DFT results

transition-state theory on ωB97M-V//r²SCAN+rVV10 predicts that the reaction N-H* + Ru(EtCp)2 → N-Ru(EtCp)* + EtCpH (Ru(EtCp)2 = bis(ethylcyclopentadienyl)ruthenium) at a full inhibitor layer of butyltrihydroxysilane (bound by Si(nBu)(OH)3 + NH2* → SiC4H11O3* + NH3; 3.4 per nm²), less one molecule per cell, on amorphous Si3N4, surface groups: 4.3 NH2/nm² + 4.3 NH/nm² (supercell area 1.16 nm², p_gas = 10 Pa) (remark: not checked against measurements; an unconfirmed saddle; its edge-sharing tetrahedra may be unusually reactive; one patch of a glass that a learned potential made; the reference layer relaxed to a lower form; the slab has a lower form; with estimated vibrations) has a decadic logarithm of the rate coefficient in s⁻¹ for reaction out of the adsorbed state at 250 °C of -23.4.
a mean-field microkinetic model on rev-vdW-DF2 (worse than guessing on published processes) predicts that thermal-mode ALD of TaSi2, step 1 Ta(CH3)3Cl2, step 2 SiH2I2, on the Si-terminated TaSi2(10-12) growth surface (doses: 10 Pa for 2 s then 100 Pa for 10 s, with 5 s purges) (remark: this model missed its lab check; the model has no sink for the precursor's carbon, so any that stays limits growth; some by-products' volatility is assumed; saturation is unsure, as dense layers rebuild the surface; self-limited growth, with solid SiC favoured) has a net growth per cycle of silicon at a deposition temperature of 200 °C of 0.49 atoms/nm², a net growth per cycle of tantalum at a deposition temperature of 200 °C of 0.25 atoms/nm², a net growth per cycle of silicon at a deposition temperature of 300 °C of 0.79 atoms/nm², a net growth per cycle of tantalum at a deposition temperature of 300 °C of 0.40 atoms/nm², a net growth per cycle of silicon at a deposition temperature of 400 °C of 1.1 atoms/nm² and a net growth per cycle of tantalum at a deposition temperature of 400 °C of 0.55 atoms/nm².
r²SCAN+rVV10 predicts that polar Pca2₁ Hf0.5Zr0.5O2 containing La on 6.25% of cation sites together with compensating O-site vacancies on 1.56% of O sites ((111) film, in-plane biaxial strain 0%, a single quasi-random Hf15Zr15La2O63 configuration) has an effective CN of O of 3.3 and an average first-shell bond length of O of 2.142 Å.
r²SCAN+rVV10 gives a C atom (bonded to O and Ru) of intact adsorbed tricarbonyl(1,3-cyclohexadiene)ruthenium on bare Cu(111) (coverage 1.14 per nm²) (remark: at best metastable, as a reacted form is lower) a r(C-O) of 1.15 Å, a r(C-Ru) of 1.87 Å and a vertical distance above the highest heavy atom of the adsorbate-free surface of 2.9 Å.
HISS predicts that substitutional F at the O site in a-InGaZnO with In:Ga:Zn = 4:2:3 (O site with bonds of 1.88 Å to Ga, 2.05 and 2.06 Å to Zn and 2.41 Å to In before substitution) (remark: a learned potential made the glass; not checked against measurements; one site in one model) has a reaction energy for filling the oxygen vacancy with ½F2 (charge state 0 → +1, Fermi level at the CBM, negative if favorable) of -4.43 eV and a reaction energy for filling the oxygen vacancy with ½F2 (charge state +2 → +1, Fermi level at the CBM, negative if favorable) of -5.74 eV.
optB88-vdW//rev-vdW-DF2 gives CH3CH2CH3 adsorbed on Ru(10-15) (remark: the same calculation in rev-vdW-DF2 missed its lab check) an E_ad (negative = bound) of -0.67 eV and a formation energy referenced to gas-phase CH4 and H2 of 0.66 eV.
ωB97M-V/SMD//B3LYP-D4 predicts that the aqueous reaction Si(CH3)2(NH2)(NHSiH3) + HF → SiF(CH3)2(NH2) + SiH3(NH2) (undissociated molecules at 1 mol/L in pure water, no explicit solvent) (remark: checked against only a few measurements; the continuum hydrates HF too weakly) has a Gibbs free energy of reaction at 25 °C of -88.2 kJ/mol and an electronic reaction energy of -84.2 kJ/mol.
LDA gives SrTiO3 (perovskite, 8 f.u. cell, 3 Hf in place of Ti) (one quasi-random realization, no residual stress) (remark: not checked against measurements) a total energy relative to the perovskite end members (0.625 SrTiO3 + 0.375 SrHfO3) of 72.7 meV per formula unit.